Calculated properties

GaN (gallium(III) nitride), Be<sub>i</sub>–Zn<sub>Ga</sub> center, charge +1, Cs symmetry
functional: HSE06 at r2SCAN's lattice
interatomic distance d_Be–N from the defect Be, averaged over 2 adjacent N atoms: 1.656 Å